Computed values

| Crystal | Symmetry | Case | Theory | Remark | Result |
|---|---|---|---|---|---|
| NiSi2 | Fm-3m | Cd migration by the interstitial mechanism | RPBE on r2SCAN geometries | not checked against measurements | migration barrier in all three dimensions 1.67 eV; solution energy at the highest saddle point, relative to bulk Cd 6.02 eV |
| titanium silicide (Ti₅Si₃) | No. 193 | interstitial gallium diffusion | r2SCAN meta-GGA | not checked against measurements | activation energy for migration in the [001] direction 1.99 eV; Em (3D), upper bound 4.64 eV; solution energy at the highest saddle point, relative to bulk Ga 2.51 eV; true interstitial energy above the ground-state configuration on a host lattice site 0.19 eV; activation energy for migration as a true interstitial, with no stop on a host atom's site 1.80 eV |
| Mo2C | Pbcn | Mn migration by the interstitial mechanism, axes a < c < b | r2SCAN meta-GGA | not checked against measurements; a lower path may be missing | activation energy for migration in the [001] direction 0.91 eV; migration barrier in all three dimensions 0.96 eV; solution energy at the highest saddle point, relative to bulk Mn 5.01 eV |
| tantalum nitride (TaN) | No. 189 | rhodium diffusing by the vacancy mechanism, substituting for Ta, as a complex with a vacant Ta site | PBEsol on r2SCAN geometries | not checked against measurements; activation energies built on it missed their lab check | activation energy for migration in the [001] direction 3.58 eV; upper-bound migration barrier for diffusion in the (001) plane 4.47 eV; Em (3D), upper bound 4.61 eV; highest saddle-point energy for solute jumps, relative to the most stable solute–vacancy pair 0.89 eV |
| Hf | No. 194 | magnesium diffusing by the vacancy mechanism, substituting for Hf, as a complex with a vacant Hf site | PBEsol on r2SCAN geometries | not checked against measurements | migration energy in the (001) plane 0.89 eV; Em (3D), upper bound 1.00 eV; highest saddle-point energy for solute jumps, relative to the most stable solute–vacancy pair 0.83 eV; Eb(solute–vacancy), with Eb > 0 for attraction 0.03 eV |
| titanium carbide (TiC) | No. 225 | interstitial beryllium diffusion | r2SCAN meta-GGA | not checked against measurements | migration barrier in all three dimensions 2.07 eV; solution energy at the highest saddle point, relative to bulk Be 4.44 eV |
| W2N | I41/amd | Mn migration by the interstitial mechanism | PBEsol on r2SCAN geometries | not checked against measurements; the host's order may not be its lowest | migration barrier in all three dimensions 0.93 eV; solution energy at the highest saddle point, relative to bulk Mn 5.59 eV |
| ruthenium silicide (RuSi) | No. 221 | cobalt diffusing by the vacancy mechanism, substituting for Ru, as a complex with a vacant Ru site | r2SCAN meta-GGA | not checked against measurements; an upper bound; activation energies built on it missed their lab check | migration barrier in all three dimensions 3.88 eV; highest saddle-point energy for solute jumps, relative to the most stable solute–vacancy pair 3.02 eV |